When the initial uptake of MoO2Br2 with no inhibitor on bare Mo(110) vs. a-SiO₂ (4.1 OH/nm²) (partial pressure of the precursor: 10 Pa) is calculated with transition-state theory on rev-vdW-DF2//r2SCAN+rVV10 (no better than guessing on published processes) (remark: this method missed its lab check on sticking probabilities; first steps on ideal surfaces, not a film's selectivity; one patch of a glass that a learned potential made; the limits are for a further step that takes 1 s or no time; the slab has a lower form; this approach missed its lab check on selectivity; uptake on Mo(110) may be too high), the lower limit of log10 of the uptake rate on Mo(110) over that on SiO2 (250 °C) is 3.4, the lower limit of log10 of the uptake rate on Mo(110) over that on SiO2 (400 °C) is 3.8, the lower limit of log10 of the uptake rate on Mo(110) over that on SiO2 (550 °C) is 4.0, the upper limit of log10 of the uptake rate on Mo(110) over that on SiO2 (250 °C) is 6.5, the upper limit of log10 of the uptake rate on Mo(110) over that on SiO2 (400 °C) is 6.2 and the upper limit of log10 of the uptake rate on Mo(110) over that on SiO2 (550 °C) is 6.0.